Computed values

With transition-state theory on PBEsol with r2SCAN+rVV10's prefactor, we obtain for isolated Au_ad on Cu(100) (biaxial tension, ε = 3%) (remark: not checked against measurements; the prefactor is assumed, and may be tenfold off) a rate per path of exchange with a surface atom (25 °C) of 9.0 s⁻¹, a rate per path of exchange with a surface atom (100 °C) of 1700 s⁻¹, a rate per path of exchange with a surface atom (250 °C) of 700000 s⁻¹ and a rate per path of exchange with a surface atom (400 °C) of 1.9e+07 s⁻¹.